DFT results

## K2NiF4-type Ca2SiO4 (space group No. 139), tin replacing silicon (Sn_{Si}), substitution level 1/9
HSE06 results
calculated largest gap near EF: 6.115 eV
calculated energy gap between occupied and unoccupied states: 6.115 eV

## Ga4NP2As (space group No. 115), tin replacing phosphorus (Sn_{P}), substitution level 1/8
SCAN+rVV10 results
remark: doubtful: it includes the strain energy of another functional's geometry
substitutional energy: 2.28 eV